Simulation summary

amorphous-phase Ga₂O₃, Ga atom (neighbours O at 1.82, 1.83, 1.88 and 1.96 Å; nearest metal Ga at 3.16 Å; 2.49 Å from the defect) at interstitial H (charge +1; as a hydroxyl; nearest metals Ga at 2.5 Å, Ga at 2.7 Å, Ga at 2.8 Å, Ga at 2.8 Å and Ga at 2.8 Å); LAK ΔSCF on r2SCAN geometries (remark: not checked against measurements; a learned potential made the glass; without the cell's charged background, about 0.2 eV higher per unit of positive charge); EB(Ga 2p) − ⟨EB(Ga 2p, defect-free film)⟩: 0.51 eV
InGaZnO₄ (amorphous, low density, 5.24 g/cm³), Ga atom (neighbours O at 1.81, 1.83, 1.84 and 1.90 Å; nearest metal Zn at 2.74 Å), defect-free, melt-quenched sample 4; r2SCAN ΔSCF (remark: not checked against measurements; a learned potential made the glass); EB(Ga 2p) − ⟨EB(Ga 2p, defect-free film)⟩: -0.35 eV
amorphous mixed oxide of indium, gallium and zinc in the atomic proportions 2:1:2, Ga atom (neighbours O at 1.80, 1.81, 1.86 and 1.86 Å; nearest metal Ga at 3.12 Å), defect-free, melt-quenched sample 1; LAK ΔSCF on r2SCAN geometries (remark: not checked against measurements; a learned potential made the glass); EB(Ga 2p) − ⟨EB(Ga 2p, defect-free film)⟩: -0.29 eV
amorphous In-Ga-Zn oxide (In:Ga:Zn = 1:2:1), Ga atom (with a share of the trapped electrons; neighbours O at 1.88, 2.01 and 2.04 Å; nearest metal Ga at 2.52 Å; 1.55 Å from the defect) at an O vacancy (charge 0; the missing O was bonded to 3 Ga; nearest metals Ga at 1.5 Å, Ga at 1.7 Å, Ga at 2.6 Å, Ga at 3.4 Å and Zn at 3.4 Å); HSE06 ΔSCF on r2SCAN geometries (remark: not checked against measurements; a learned potential made the glass); EB(Ga 2p) − ⟨EB(Ga 2p, defect-free film)⟩: -0.01 eV